Simulation summary

When Ti5Mo3 (#123) is calculated with LDA, the density of states within about 0.2 eV of the Fermi level is 1.588 states/eV per atom.
We ran r2SCAN on the NiWP2 (10-10) surface (#194) (film thickness 14.4 Å) and found that its density of states within about 0.2 eV of the Fermi level is 0.418 states/eV per atom.
When the FeIr2 (100) surface (#12) (film thickness 4.7 Å) is calculated with HSE06 (remark: not the ground state), the density of states within about 0.2 eV of the Fermi level is 0.475 states/eV per atom, the spin polarisation near the Fermi level is -6.67 % and the largest spin moment on one atom is 3.487 μB.
When the (100) surface of Zr4CoPt (I422) (9.7 Å film) is calculated with LDA, the density of states within about 0.2 eV of the Fermi level is 1.207 states/eV per atom.
We ran PBEsol on the MnFeB2 (010) surface (#38) (film thickness 7.2 Å) and found that its density of states within about 0.2 eV of the Fermi level is 0.575 states/eV per atom, its spin polarisation near the Fermi level is -13.37 % and its largest spin moment on one atom is 2.766 μB.
When ZrAg2In (#225) is calculated with LDA, the density of states within about 0.2 eV of the Fermi level is 0.383 states/eV per atom and the mean Fermi velocity is 6.325 10⁵ m/s.
When the Fe6Ga (0001) surface (#166) (film thickness 5.7 Å) is calculated with r2SCAN, the density of states within about 0.2 eV of the Fermi level is 0.754 states/eV per atom, the spin polarisation near the Fermi level is -61.03 % and the largest spin moment on one atom is 3.216 μB.
When the ordered Zr0.75Ti0.25N (100) surface (#139) (film thickness 11.2 Å) is calculated with PBEsol, the density of states within about 0.2 eV of the Fermi level is 0.383 states/eV per atom.
We ran HISS on Y3RhPd2InSn2 (#38) and found that its density of states within about 0.2 eV of the Fermi level is 0.350 states/eV per atom.
When a (110) film of MnPtCuAl (~11 Å thick, outermost Al replaced by In) is calculated with HSE06, the density of states within about 0.2 eV of the Fermi level is 0.322 states/eV per atom, the spin polarisation near the Fermi level is -15.39 % and the largest spin moment on one atom is 4.353 μB.
When Nb5Cu (#123) is calculated with PBEsol, the density of states within about 0.2 eV of the Fermi level is 0.974 states/eV per atom, the shear modulus (Hill average) is 41.88 GPa, the Young's modulus (Hill average) is 116.7 GPa, the elastic constant C11 is 244.4 GPa, the elastic constant C12 is 167.0 GPa and the elastic constant C13 is 136.2 GPa.
When the (10-10) surface of Ca3IrAl3Si2 (P-62m) (5.9 Å film) is calculated with rVV10, the density of states within about 0.2 eV of the Fermi level is 1.216 states/eV per atom.